Simulation summary

Formula  Symmetry  Method  Result
Cs<sub>2</sub>NaAuBr<sub>6</sub> (cesium sodium gold bromide)  #139  r2SCAN+rVV10  minimum Au–Br interatomic distance 2.45 Å; minimum Na–Br interatomic distance 2.71 Å; minimum Cs–Br interatomic distance 3.80 Å
MoB2O6  C2  DFT-HSE06  calculated band gap E<sub>g</sub> 4.19 eV